Simulation summary

| Formula | System | Method | Remark | Average Si nearest-neighbor distance [Å] | Shift of Si away from its nominal lattice site [Å] | Mean NN distance d_NN of the replaced atom (undoped host) [Å] |
|---|---|---|---|---|---|---|
| Si-doped BP (F-43m, 3.12% of B sites substituted, 1.3×10²¹ cm⁻³) | periodic array of neutral dopants, at the undoped r2SCAN lattice, site symmetry -43m | r2SCAN | not checked against measurements | 2.162 | 0.00 | 1.964 |